Computed values

C_Si + H near the 4H-SiC/SiO$_2$ interface (polar faces), 1.4 Å from the SiO$_2$/4H-SiC(000$\bar{1}$) C-face interface (interface 2), on the 4H-SiC side by HSE (remark: one site in one model; includes a wider rearrangement of the stack; its depth differs with its charge; not checked against measurements) => binding energy (positive if bound) relative to interstitial H 7.0 Å into the 4H-SiC, Fermi level at the VBM of 4H-SiC 1.27 eV